Calculated properties

compound	method	ΔE vs. initial structure [eV]
Si: the Si(001) surface with 4 Cl and 2 Si added, structure 0bda2c	PBEsol	-1.85
HfO2: monoclinic HfO2 with 1 Ti and 2 H added, and 1 Hf removed, structure 1663db	PBEsol	0.67